Simulation summary

According to r²SCAN+rVV10, InCd3AsS3 [P3m1] has a formation energy of -0.66 eV/atom.

According to r2SCAN, the indium molybdenum oxide In6MoO12 [R3] has a formation energy of -1.81 eV/atom.

At the r²SCAN+rVV10 level, the rubidium gallium sulfide RbGa3S5 [P21/c] shows a formation energy of -1.03 eV/atom.

According to r2SCAN, the calcium tin telluride Ca4SnTe5 [P-3m1] has a formation energy of -1.56 eV/atom.

At the r²SCAN+rVV10 level, the beryllium tantalum selenide BeTa4Se8 [F-43m] shows a formation energy of -0.90 eV/atom.

At the r2SCAN level, the Ca-In compound Ca2In [Pnma] shows a formation energy of -0.47 eV/atom.

At the r2SCAN level, MoRbSbO6 [Ima2] shows a formation energy of -1.97 eV/atom.

At the r²SCAN+rVV10 level, Ta4CoMg6LiO18 [P3] shows a formation energy of -2.93 eV/atom.

In the lab, Ta2O5 (β) shows a formation enthalpy of -489 kcal/mol (powder, 298.15 K, combustion bomb calorimetry). According to r2SCAN, the tantalum oxide Ta2O5 [Pmmn] has a formation energy of -3.08 eV/atom.

According to HSEsol, GaSI7 [Pc] has a formation energy of -0.23 eV/atom.

According to r²SCAN+D4, SbAs [P63mc] has a formation energy of 0.01 eV/atom.

According to r2SCAN, MoSiC2 [P63mc] has a formation energy of 0.14 eV/atom.

At the r²SCAN+rVV10 level, PbYBiZrO6 [P4bm] shows a formation energy of -2.65 eV/atom.

At the r²SCAN+rVV10 level, HgIn2Se2 [R-3m] shows a formation energy of -0.43 eV/atom.

According to r²SCAN+rVV10, the thallium neodymium selenide TlNdSe2 [R-3m] has a formation energy of -1.58 eV/atom.

According to r²SCAN+rVV10, the thallium tin bromide TlSn2Br5 [I4/mcm] has a formation energy of -0.89 eV/atom.